DFT results

Crystal; Space group; Case; Method; Electron affinity χ [eV]
SrS; -; film with its surfaces parallel to the (001) planes, ca. 15 Å thick; BLYP; 1.78
(010) InGaAl3Sb5 surface; Imm2, #44; 4.4 Å thick; DFT-LDA; 4.04